Computed values

HfCu2Sr2S5 [C2/m, monoclinic] by DFT-r2SCAN -> nearest-neighbour bond length d(Cu–S) 2.30 angstrom, nearest-neighbour bond length d(Hf–S) 2.55 angstrom, nearest-neighbour bond length d(Sr–S) 2.93 angstrom
Ta2Mg2O7(100) surface [P-1, triclinic], Mg-terminated, with O beneath, from the bulk band edges by DFT-r2SCAN -> IP 7.08 eV
Y2NbRu2 [Immm], (011) surface, ending in Y over Ru by DFT-r2SCAN -> surface energy σ 1.53 J/m2
WYB4 [Pbam, orthorhombic], boron vacancy, Wyckoff position 4h (0.21, 0.81, 0.5) by r2SCAN with HSE06 band edges (remark: further charges may be stable) -> ZPL energy for electron capture by the +1 charge state 0.24 eV, relaxation energy for electron capture in charge state +1 0.10 eV, mean phonon energy Eph for capture of an electron by the +1 charge state 53 meV, lower bound on the electron–phonon coupling strength (Huang–Rhys S) for electron capture at defect charge +1 2.0, classical NMP barrier (e⁻ capture, initial charge state +1) 0.05 eV
Mg3SbN [Pm-3m], (100) surface, ending in half a plane of MgSb over Mg2N by DFT-r2SCAN -> surface energy σ 1.23 J/m2
wurtzite-kesterite ZnAg2SiS4 by DFT-r2SCAN -> nearest-neighbour bond length d(Si–S) 2.13 angstrom, nearest-neighbour bond length d(Zn–S) 2.32 angstrom, nearest-neighbour bond length d(Ag–S) 2.51 angstrom
InSr3Ba [P21/c, monoclinic] by DFT-r2SCAN -> ΔHf -0.24 eV per atom
Li2Mg2(SO4)3 [Pbcn], Mg vacancy, in the growth that favours it most by r2SCAN with HSE06 band edges -> ΔHf (EF = E_VBM + Eg/2) -0.32 eV
MgSnSb2 [I-42d], Sn vacancy, in the growth that favours it most by r2SCAN+rVV10 with HSE06 band edges (remark: further charges may be stable) -> ΔHf (EF = E_VBM + Eg/2) 1.55 eV
InAl3P4 [P-43m], interstitial P by r2SCAN with HSE06 band edges (remark: further charges may be stable) -> (+3/+1) level relative to the valence band maximum 0.02 eV, (+3/+1) level's depth below the conduction band minimum 2.39 eV, (+1/-1) level relative to the valence band maximum 1.57 eV, (+1/-1) level's depth below the conduction band minimum 0.84 eV
Cu2HgSiTe2Se2 [C2], (110) surface, ending in half a plane of Hg over Se, from the bulk band edges by r2SCAN+rVV10 -> conduction band minimum below the vacuum level 4.36 eV
cuprite (red copper oxide), chlorine atom occupying an oxygen lattice site complexed with a nitrogen atom occupying an oxygen lattice site by DFT-r2SCAN (remark: Cl_O–N_O(-1) has rearranged away from the named sites; Cl_O–N_O can rearrange into a lower defect) -> association energy ((Cl_O–N_O) (q = -1) formed from Cl_O (q = 0) + N_O (q = -1), positive = bound) 0.49 eV
magnesium hafnate (MgHfO3) [R3c, rhombohedral], (11-20) surface, terminated by half a plane of O, with O, half a plane of O and Mg2Hf2 beneath, from the bulk band edges by DFT-r2SCAN -> IP 7.53 eV
In2Bi4S9 [P-3c1, trigonal], self-localized hole by r2SCAN+rVV10 (remark: no self-trapped carrier was found) -> polaron binding energy 0.00 eV
Ti2Al0.75In0.25C [P63/mmc, hexagonal], random substitutional alloy by DFT-r2SCAN -> mixing enthalpy ΔH_mix 3.4 meV per atom, interaction parameter of mixing Ω_mix 0.073 eV per shared site, volumetric mass density 4.60 g/cm3, unit-cell volume increase over the Vegard value 0.0 %
scheelite-type lutetium vanadate [I41/a, tetragonal], magnesium atom occupying a lutetium lattice site by r2SCAN with HSE06 band edges -> (+1/-1) level relative to the valence band maximum 0.90 eV, (+1/-1) level's depth below the conduction band minimum 3.28 eV
Ba3Si2As4 [C2/c], (001) surface, ending in Si over As by r2SCAN+rVV10 -> perpendicular relaxation of the outermost silicon atoms away from the slab's central plane -0.63 angstrom
C12H12Cl4Cu2N6(001) surface [C2/c, monoclinic], H-terminated, with CH, H (out of CuH), C (out of C2H), C, Cl, N, C (out of CCl), CH (out of C2H), Cu (out of CuH), C and NH2Cl beneath by r2SCAN+rVV10 -> surface energy σ 0.26 J/m2
Mg6CdZnO8 [P4/mmm], O vacancy, site 2f at 0 0.5 0 by DD-RSH-CAM (remark: further charges may be stable) -> (+2/+1) level relative to the valence band maximum 1.71 eV, (+2/+1) level's depth below the conduction band minimum 2.89 eV, (+1/0) level relative to the valence band maximum 2.02 eV, (+1/0) level's depth below the conduction band minimum 2.58 eV
In3S4(100) surface [Fd-3m, cubic], terminated by 2 S, with 2 In beneath by DFT-r2SCAN -> work function Φ 4.55 eV
Nb2SrBa3O9(01-11) surface [P-3m1, trigonal], terminated by half a plane of BaO, with Ba beneath by DFT-r2SCAN -> direction-averaged surface stress (tensile positive) 0.3 N/m
ordered In0.5Al0.5Sb [P-4m2, tetragonal], antimony-on-indium antisite by DFT-HSE06 (remark: further charges may be stable) -> (+2/+1) level relative to the valence band maximum 0.38 eV, (+2/+1) level's depth below the conduction band minimum 0.88 eV, (+1/0) level relative to the valence band maximum 0.74 eV, (+1/0) level's depth below the conduction band minimum 0.52 eV
wurtzite AlN [P63mc], Ga on Al's site next to O on N's site by DFT-HSE06 -> (+1/-1) level relative to the valence band maximum 4.56 eV, (+1/-1) level's depth below the conduction band minimum 1.04 eV
CoZrP(100) surface [Pnma, orthorhombic], Zr-terminated, with Co beneath by DFT-r2SCAN -> direction-averaged surface stress (tensile positive) 0.5 N/m